Simulation summary

| Formula | Case | Functional | Remark | Result |
|---|---|---|---|---|
| anatase TiO₂:W (I41/amd) with W_Ti on 6.25% of Ti sites, 1.8×10²¹ cm⁻³ | regularly spaced neutral dopants, constrained to the pristine r2SCAN cell, no SO coupling | TASK on r²SCAN geometries | the same calculation in HSE06 missed its lab check | computed band-gap change ΔEg for jellium electron doping of the pure host to the same carrier concentration 0.207 eV; m*_opt (undoped host + jellium, same electron concentration) 1.46 m0; unscreened plasma frequency of the undoped host with the same number of electrons in a jellium background 1.86 eV |
| Si3Ge (P-4m2) with Sb on 1.56% of the Ge sites (1.9×10²⁰ cm⁻³) | ordered alloy, periodic array of neutral dopants, at the undoped r2SCAN lattice, no spin-orbit coupling | TASK on r²SCAN geometries | the same calculation in HSE06 missed its lab check | computed band-gap change ΔEg for jellium electron doping of the pure host to the same carrier concentration -0.008 eV |
| Zn₂SnO₄ (P₄₁₂₂) with 6.25% of the Zn sites occupied by W (1.5×10²¹ cm⁻³) | ordered neutral dopants, site CN = 6 (O neighbors), undoped-host lattice (r2SCAN), site sym. 2, w/o SOC | HSE06 on r²SCAN geometries | this method missed its lab check | computed band-gap change ΔEg for jellium electron doping of the pure host to the same carrier concentration -0.165 eV; absorption-edge upshift ΔE (undoped host + jellium, same electron concentration n) 1.274 eV; m*_opt (undoped host + jellium, same electron concentration) 0.440 m0; unscreened plasma frequency of the undoped host with the same number of electrons in a jellium background 2.20 eV |
| ZnTe:Br (F-43m, [Br] = 1.1×10²¹ cm⁻³, 6.25% of the Te sublattice) | periodic impurity array (q = 0), undoped r2SCAN+rVV10 latt. params., w/o SOC | HSE06 on r²SCAN geometries | this method missed its lab check | computed band-gap change ΔEg for jellium electron doping of the pure host to the same carrier concentration -0.024 eV |
| Se-substituted In₂O₃ (Ia-3, 3.12% of In atoms replaced, dopant density 9.5×10²⁰ cm⁻³) | ordered neutral dopants, site CN = 6 (O neighbors), undoped-host lattice (r2SCAN), site sym. 1, w/o SOC | LAK on r²SCAN geometries | the same calculation in HSE06 missed its lab check; another form is close in energy, and other methods may prefer it | computed band-gap change ΔEg for jellium electron doping of the pure host to the same carrier concentration -0.006 eV; absorption-edge upshift ΔE (undoped host + jellium, same electron concentration n) 1.180 eV; m*_opt (undoped host + jellium, same electron concentration) 0.392 m0; unscreened plasma frequency of the undoped host with the same number of electrons in a jellium background 1.83 eV |
| InAlP₂ in the P-4m2 structure with 12.5% Cd occupancy of the Al sublattice (1.4×10²¹ cm⁻³) | ordered alloy phase, periodic dopants in the neutral charge state, undoped r2SCAN lattice vectors, spin-orbit effects omitted | TASK on r²SCAN geometries | the same calculation in HSE06 missed its lab check; the band edge that is followed isn't the host's outermost in this method | computed bandgap shift of the undoped host with the same number of holes and a uniform compensating background 0.064 eV |
| Mo-doped Zn₂SnO₄ (P₄₁₂₂) with 3.12% of the Zn sites substituted (7.7×10²⁰ cm⁻³) | periodic supercell, dopant charge state q = 0, site next to 6 O, undoped r2SCAN cell parameters, SOC not included | DFT-r2SCAN | the same calculation in HSE06 missed its lab check | computed band-gap change ΔEg for jellium electron doping of the pure host to the same carrier concentration -0.010 eV; absorption-edge upshift ΔE (undoped host + jellium, same electron concentration n) 0.955 eV; m*_opt (undoped host + jellium, same electron concentration) 0.398 m0; unscreened plasma frequency of the undoped host with the same number of electrons in a jellium background 1.63 eV |
| Zn₂SnO₄ (P₄₁₂₂) with 3.12% of the O sites occupied by F (1.5×10²¹ cm⁻³) | periodic dopant array (neutral), site among 3 Zn and 1 Sn, lattice not relaxed for doping (undoped r2SCAN), site symmetry 1, without SOC | LAK on r²SCAN geometries | the same calculation in HSE06 missed its lab check; another form is close in energy, and other methods may prefer it | computed band-gap change ΔEg for jellium electron doping of the pure host to the same carrier concentration -0.008 eV; absorption-edge upshift ΔE (undoped host + jellium, same electron concentration n) 1.353 eV; m*_opt (undoped host + jellium, same electron concentration) 0.465 m0; unscreened plasma frequency of the undoped host with the same number of electrons in a jellium background 2.14 eV |
| P6_3mc InN with a substitutional O_N concentration of 8.9×10²⁰ cm⁻³ (2.78% of N sites) | regularly spaced neutral dopants, constrained to the pristine r2SCAN cell, no SO coupling | TASK on r²SCAN geometries | the same calculation in HSE06 missed its lab check | computed band-gap change ΔEg for jellium electron doping of the pure host to the same carrier concentration -0.047 eV; absorption-edge upshift ΔE (undoped host + jellium, same electron concentration n) 1.662 eV; m*_opt (undoped host + jellium, same electron concentration) 0.391 m0; unscreened plasma frequency of the undoped host with the same number of electrons in a jellium background 1.77 eV |
| ZnO (P63mc) with Mo on 6.25% of the Zn sites (2.6×10²¹ cm⁻³) | periodic array of neutral dopants, at the undoped r2SCAN lattice, site symmetry m, no spin-orbit coupling | LAK on r²SCAN geometries | the same calculation in HSE06 missed its lab check; another form is close in energy, and other methods may prefer it | computed band-gap change ΔEg for jellium electron doping of the pure host to the same carrier concentration -0.026 eV; absorption-edge upshift ΔE (undoped host + jellium, same electron concentration n) 1.948 eV; m*_opt (undoped host + jellium, same electron concentration) 0.579 m0; unscreened plasma frequency of the undoped host with the same number of electrons in a jellium background 2.51 eV |
| BAs:S (F-43m, [S] = 2.3×10²¹ cm⁻³, 6.25% of the As sublattice) | regularly spaced neutral dopants, constrained to the pristine r2SCAN cell, no SO coupling | TASK on r²SCAN geometries | the same calculation in HSE06 missed its lab check | computed band-gap change ΔEg for jellium electron doping of the pure host to the same carrier concentration -0.039 eV; m*_opt (undoped host + jellium, same electron concentration) 0.386 m0; unscreened plasma frequency of the undoped host with the same number of electrons in a jellium background 2.85 eV |
| BP:C (F-43m, [C] = 2.7×10²¹ cm⁻³, 6.25% of the P sublattice) | regularly spaced neutral dopants, constrained to the pristine r2SCAN cell, no SO coupling | HSE06 on r²SCAN geometries | this method missed its lab check | computed bandgap shift of the undoped host with the same number of holes and a uniform compensating background -0.044 eV; optical mass of the pristine host at the same hole density with compensating jellium 0.434 m0; unscreened free-carrier plasma energy of the dopant-free host under p-type jellium doping to the same carrier concentration 2.92 eV |
| Na-doped CdTe (F-43m, 4.5×10²⁰ cm⁻³, 3.12% of Cd sites substituted) | periodic impurity array (q = 0), undoped r2SCAN+rVV10 latt. params., w/o SOC | HSE06 on r²SCAN geometries | this method missed its lab check | computed bandgap shift of the undoped host with the same number of holes and a uniform compensating background 0.000 eV; optical bandgap increase of the undoped host with as many holes in a homogeneous neutralizing background 0.265 eV; optical mass of the pristine host at the same hole density with compensating jellium 0.591 m0; unscreened free-carrier plasma energy of the dopant-free host under p-type jellium doping to the same carrier concentration 1.03 eV |
| InSb (F-43m) with Ge on 6.25% of the Sb sites (9.0×10²⁰ cm⁻³) | periodic array of neutral dopants, at the undoped r2SCAN+rVV10 lattice, no spin-orbit coupling | HSE06 on r²SCAN geometries | this method missed its lab check | computed bandgap shift of the undoped host with the same number of holes and a uniform compensating background -0.018 eV; optical bandgap increase of the undoped host with as many holes in a homogeneous neutralizing background 0.593 eV; optical mass of the pristine host at the same hole density with compensating jellium 0.394 m0; unscreened free-carrier plasma energy of the dopant-free host under p-type jellium doping to the same carrier concentration 1.78 eV |
| Ge-substituted In₂O₃ (Ia-3, 1.56% of In atoms replaced, dopant density 4.8×10²⁰ cm⁻³) | ordered neutral dopants, site CN = 6 (O neighbors), undoped-host lattice (r2SCAN), site sym. -3, w/o SOC | DFT-r2SCAN | the same calculation in HSE06 missed its lab check; another form is close in energy, and other methods may prefer it | computed band-gap change ΔEg for jellium electron doping of the pure host to the same carrier concentration -0.009 eV; absorption-edge upshift ΔE (undoped host + jellium, same electron concentration n) 0.846 eV; m*_opt (undoped host + jellium, same electron concentration) 0.329 m0; unscreened plasma frequency of the undoped host with the same number of electrons in a jellium background 1.41 eV |
| P-4m2 phase of GaAlAs₂ with beryllium substituted for 3.12% of its aluminum atoms (3.4×10²⁰ dopants per cm³) | ordered alloy phase, periodic dopants in the neutral charge state, undoped r2SCAN lattice vectors, spin-orbit effects omitted | DFT-r2SCAN | the same calculation in HSE06 missed its lab check | computed bandgap shift of the undoped host with the same number of holes and a uniform compensating background 0.007 eV; optical bandgap increase of the undoped host with as many holes in a homogeneous neutralizing background 0.173 eV; optical mass of the pristine host at the same hole density with compensating jellium 0.469 m0; unscreened free-carrier plasma energy of the dopant-free host under p-type jellium doping to the same carrier concentration 1.00 eV |